Calculated properties

With r2SCAN+rVV10, we obtain for a (100)-oriented pyrite-type manganese ditelluride surface (a half layer of Mn termination above Te) a moment within spheres of topmost atoms (Mn) of 3.68 μB. With DFT (r2SCAN), we obtain for a (010)-oriented Sc2CrIrO8 surface (Cmmm) (2 O termination above Sc2CrIrO4) a moment within spheres of topmost atoms (Cr) of 1.58 μB and a moment within spheres of topmost atoms (Ir) of 0.90 μB. Calculations on a (111)-oriented B2 FeCo surface (Pm-3m) (a half layer of Fe termination above Co) with DFT (r2SCAN) yield a moment within spheres of topmost atoms (Fe) of 3.18 μB and a moment within spheres of topmost atoms (Co) of 1.96 μB. With r2SCAN+U, we obtain for a (010)-oriented La3MoO7 surface (P212121) (O termination above O (out of 3 O), a half layer of La2Mo2, 2 O (out of 3 O), La4O6, O, 3 O and La2Mo2) a moment within spheres of topmost atoms (Mo) of 0.45 μB.